DFT results

Calculations on a loss peak (mostly the antisymmetric C-H stretch of CH3 bonded to Si) in the infrared difference spectrum (after less before, reacting groups only, field normal to the surface, 20 cm-1 line width) of the step O-H* + SiMe3(NMe2) → O-SiMe3* + HNMe2 on α-cristobalite SiO2(101) with 2.4 OSiMe3 and 2.4 OH per nm² (1.6 nm² cell) with r2SCAN+rVV10 (remark: such values missed their lab check in r2SCAN+rVV10; one of several forms of this termination; the product may have lower forms) yield a wave number (harmonic) of 3070 cm-1.

With PBEsol, we obtain for the band of the bend of CH bonded to two C and Ru (mixed with the C-C stretch of CH bonded to two C and Ru; the highest in wavenumber of 7 such; 3 modes per cell) at the reacting site after the step RuCp2 → C10H9Ru* + H* (RuCp2 dissociates at a C-H bond of a ring) on Ir(111), with a quarter layer of O in fcc hollows (2×2) (cell area 1.0 nm²) (remark: such values missed their lab check in r2SCAN+rVV10; the product may have lower forms) an ω<sub>harm</sub> (intensity-weighted mean) of 1386 cm-1.

With RPBE at r2SCAN's lattice, we obtain for a defect pair of phosphorus at the nitrogen position and interstitial nitrogen in gallium nitride (GaN) (charge 0, Cs symmetry, local vibrational mode: the 2nd highest of 4) a wave number within the harmonic approximation of 779 cm-1.

With PBEsol, we obtain for the band of the Ru-W stretch of W bonded to four F and three Ru (mixed with the Ru-F stretch of F bonded to Ru and W; one mode per cell) at the reacting site after the step WF5* → WF4* + F* (earlier: WF6 dissociates at its bond to F) on adsorbate-free Ru(0001) (cell area 1.0 nm²) (remark: such values missed their lab check in r2SCAN+rVV10; the product may have lower forms) a wave number (harmonic) of 293 cm-1.

Calculations on the band of the bend of OH bonded to two Zn (mixed with the bend of OH bonded to Ga; the higher in wavenumber of 2 such; one mode per cell) at the reacting site after the step O-HfCl3* + H2O → O-HfCl2(OH)* + HCl (earlier: HfCl4 binds at O-H and loses Cl as HCl) on amorphous InGaZnO<sub>4</sub> with a surface OH density of 6.9 nm⁻² (cell area 1.2 nm²) with PBEsol (remark: such values missed their lab check in r2SCAN+rVV10; one small patch, and a learned potential made the glass; other bonds also changed, which the equation doesn't show; the product may have lower forms) yield a wave number (harmonic) of 923 cm-1.

With r2SCAN+rVV10, we obtain for the band of the N-C stretch of CH2 bonded to C and N (mixed with the C-C stretch of CH3 bonded to C; the lower in wavenumber of 2 such; one mode per cell) at the reacting site after the step Ge-H* + Hf(NEtMe)4 → Ge-NEtMe* + HfH(NEtMe)3 on H-terminated Ge(100)-(2×1) (one H per dimer atom) (cell area 1.3 nm²) (remark: the product may have lower forms) a wave number (harmonic) of 885 cm-1 and a harmonic frequency of the deuterated isotopologue (D replacing H) of 742 cm-1.

With r2SCAN+rVV10, we obtain for the band of the antisymmetric Ge-H stretch of GeH3 bonded to Ge (one mode per cell) at the reacting site after the step Ge2H6(g) → GeH3* + GeH3* (at two bonded surface atoms (bare Si and bare Ge)) on otherwise H-covered Si(110) (1.3 nm² cell) (remark: the product may have lower forms) a wave number (harmonic) of 2132 cm-1, a ν<sub>anh</sub> (Morse estimate) of 2054 cm-1 and a harmonic frequency of the deuterated isotopologue (D replacing H) of 1520 cm-1.

With PBEsol at r2SCAN's lattice, we obtain for a defect pair of oxygen at the carbon position and titanium at the silicon position in 4H-silicon carbide (4H polytype, charge -1, Cs symmetry, local vibrational mode: the only one, in a phonon gap) (remark: its lab check passed, but had no case like this) a wave number within the harmonic approximation of 625 cm-1.

Calculations on the band of the skeletal bend at C bonded to O and Ru (mixed with the antisymmetric Ru-C stretch of C bonded to O and Ru; skeletal bend at Ru bonded to six C and N; the lower in wavenumber of 2 such; one mode per cell) at the reacting site after the step Ru(chd)(CO)3 → Ru(chd)(CO)2* + CO (chd = 1,3-cyclohexadiene) on β-Si3N4(0001) with 6.0 NH2 and 6.0 NH per nm² (1.5 nm² cell) with rev-vdW-DF2 (remark: such values missed their lab check in r2SCAN+rVV10; the product may have lower forms) yield a wave number (harmonic) of 438 cm-1.

Calculations on the band of the Mo-O stretch of O bonded to Mo (one mode per cell) at the reacting site before the step O-MoF5* + H2O → O-MoF4(OH)* + HF (earlier: MoF6 binds at O-H and loses F as HF) on hydroxylated m-HfO<sub>2</sub>(-111) (2.3 terminal OH and 2.3 μ-OH per nm²) (cell area 1.3 nm²) with r2SCAN+rVV10 (remark: such values missed their lab check in r2SCAN+rVV10; other bonds also changed, which the equation doesn't show) yield a wave number (harmonic) of 1031 cm-1 and a harmonic frequency of the deuterated isotopologue (D replacing H) of 1031 cm-1.

With PBEsol at r2SCAN's lattice, we obtain for antisite sulfur on the zinc sublattice in zinc-blende ZnS in F-43m, #216 (charge +2, Cs symmetry, local vibrational mode: the highest of 3 found about its light atoms, mainly a stretch of S-S) (remark: the structure may be metastable in r2SCAN; the ground state's spin is unsure; the defect has a further local mode, which wasn't calculated) a harmonic mode frequency ω (64-site supercell, Brillouin zone sampled at one point) of 520 cm-1.

Calculations on the band of the O-H stretch of OH bonded to three La (the lower in wavenumber of 2 such; one mode per cell) at the reacting site before the step O-H* + O-HfCl3* → (O)2HfCl2* + HCl (earlier: HfCl4 binds at O-H and loses Cl as HCl) on hydroxylated hexagonal La2O3(0001), with 10.0 OH per nm² (1.2 nm² cell) with PBEsol (remark: such values missed their lab check in r2SCAN+rVV10; one of several forms of this termination) yield a wave number (harmonic) of 3665 cm-1.

Calculations on Zr on Al's site next to interstitial H in wurtzite AlN in P63mc (charge -1, Cs symmetry, local vibrational mode: the 2nd highest of 3) with HSE06 at r2SCAN's lattice yield a wave number within the harmonic approximation of 1526 cm-1.

Calculations on the band of the wag of CH2 bonded to C and Zn (mixed with the rock of CH3 bonded to C; one mode per cell) at the reacting site after the step O-SiMe3* + ZnEt2 → O-ZnEt* + SiMe3Et (earlier: SiMe3(NMe2) binds at O-H and loses NMe2 as HNMe2) on hydroxylated α-Al<sub>2</sub>O<sub>3</sub>(0001) surface with 15.3 bridging OH groups per nm² (cell area 1.4 nm²) with r2SCAN+rVV10 (remark: such values missed their lab check in r2SCAN+rVV10; the product may have lower forms) yield a wave number (harmonic) of 1193 cm-1 and a harmonic frequency of the deuterated isotopologue (D replacing H) of 995 cm-1.

With HSE06 at r2SCAN's lattice, we obtain for a defect pair of lanthanum at the zirconium position and hydrogen at an interstitial site in zirconium silicate (ZrSiO<sub>4</sub>) in I4<sub>1</sub>/amd, #141 (charge 0, C1 symmetry, local vibrational mode: the 2nd highest of 4, a bend or wag of H across its bond to O) a harmonic mode frequency ω (96-site supercell, Brillouin zone sampled at one point) of 1268 cm-1.

With rev-vdW-DF2, we obtain for the band of the antisymmetric Mo-F stretch of F bonded to Mo and Rh (the lower in wavenumber of 2 such; one mode per cell) at the reacting site after the step MoF6 → MoF5* + F* on bare Rh(111) (1.0 nm² cell) (remark: such values missed their lab check in r2SCAN+rVV10; the product may have lower forms) a wave number (harmonic) of 381 cm-1.

Calculations on a defect pair of tin at the germanium position and fluorine at an interstitial site in zinc-blende GeSi in F-43m, #216 (an ordered alloy, charge +1, C1 but nearly Cs symmetry, local vibrational mode: the 3rd highest of 5 found about its light atoms, mostly of atoms other than the defect's F) with r2SCAN (remark: the defect has a further local mode, which wasn't calculated) yield a wave number within the harmonic approximation of 428 cm-1, a harmonic mode frequency ω (64-site supercell, Brillouin zone sampled at one point) of 425 cm-1 and a harmonic vibrational frequency with silicon-30 substituted for silicon-28 at a site 1.68 Å from the defect's fluorine atom of 422 cm-1.

With PBEsol at r2SCAN's lattice, we obtain for a defect pair of nitrogen at the oxygen position and silicon at the indium position in c-indium oxide (charge +4, C1 symmetry, local vibrational mode: the 2nd highest of 6 found about its light atoms, mainly a stretch of O-Si) (remark: its lab check passed, but had no case like this; the defect has a further local mode, which wasn't calculated) a wave number within the harmonic approximation of 954 cm-1.

Calculations on a defect pair of boron at the gallium position and copper at the gallium position in gallium arsenide (GaAs) (charge -2, Cs symmetry, local vibrational mode: the 2nd highest of 3) with HSE06 at r2SCAN's lattice yield a harmonic mode frequency ω (64-site supercell, Brillouin zone sampled at one point) of 507 cm-1.

With r2SCAN+rVV10, we obtain for the band of the skeletal bend at C bonded to three C and Ru (the 2nd highest in wavenumber of 3 such; 2 modes per cell) at the reacting site after the step Ru(dmbd)(CO)3 → Ru(dmbd)(CO)2* + CO* (dmbd = 2,3-dimethylbutadiene) on adsorbate-free W(110) (cell area 1.1 nm²) (remark: such values missed their lab check in r2SCAN+rVV10; the product may have lower forms) an ω<sub>harm</sub> (intensity-weighted mean) of 490 cm-1 and a harmonic frequency of the deuterated isotopologue (D replacing H) of 430 cm-1.